## tetragonal YRuSi (P4/nmm)
revTPSS results
remark: doubtful: it includes the strain energy of another functional's geometry
ΔE<sub>f</sub>: -0.88 eV per atom

## orthorhombic In<sub>4</sub>NP<sub>3</sub> (Amm2)
r2SCAN results
atomic volume: 23.0 Å3/atom

## cubic CaO<sub>2</sub> (Pa-3)
PBEsol results
atomic volume: 13.1 Å3/atom

## orthorhombic Ca<sub>2</sub>InNi<sub>2</sub> (Immm)
PBEsol results
atomic volume: 20.2 Å3/atom

## orthorhombic ZnZrO<sub>3</sub> (Pnma)
PBEsol results
remark: without LO-TO splitting
highest optical phonon frequency at Γ: 717 cm-1

## orthorhombic Sr<sub>2</sub>ZnO<sub>3</sub> (Pnma), (100) biaxial strain, ε<sub>∥</sub> = +2%, ε<sub>⊥</sub> = 0
rigid-ion Morse (force field) results
total energy per atom referenced to zero strain: 6.644 meV atom⁻¹
half-trace of the in-plane stress tensor (compression negative): 3.433 GPa

## monoclinic Sn<sub>2</sub>Pt<sub>2</sub>S<sub>6</sub>TeSe (Cm)
rVV10 results
hole effective mass (harmonic mean over directions): 0.348 m0
G<sub>Hill</sub>: 24.02 GPa
Young's modulus E in the Hill approximation: 60.42 GPa
highest zone-center phonon frequency of the computed cell: 306.4 cm-1
ΔE<sub>mix</sub> vs. Pm SnPtS<sub>3</sub>Se and Pm SnPtS<sub>3</sub>Te: 1.673 meV atom⁻¹
ν<sub>H</sub>: 0.258

## trigonal Al<sub>3</sub>GaS<sub>4</sub>F<sub>4</sub> (P3m1)
rVV10 results
K<sub>0</sub>: 36 GPa

## orthorhombic Fe<sub>3</sub>Cd (Cmmm)
PBEsol results
remark: doubtful: a reported test of magnetic order or of stability may not show what is said of it
maximum atom-resolved spin moment: 2.528 μ_B

## rhombohedral Ta<sub>2</sub>MoN<sub>3</sub> (R32)
RPA@r2SCAN results
ΔE<sub>mix</sub> vs. P-6m2 MoN and P-6m2 TaN: 1.875 meV atom⁻¹

## monoclinic Mg<sub>2</sub>Zn<sub>2</sub>SeTe<sub>3</sub> (Cm)
PBEsol results
atomic volume: 28.9 Å3/atom

## rhombohedral InFeNAs (R3m)
r2SCAN results
remark: doubtful
N(E) within ~0.2 eV of E<sub>F</sub>: 0.422 states/eV per atom
DOS spin polarization near E<sub>F</sub>: -5.28 %
maximum atom-resolved spin moment: 2.596 μ_B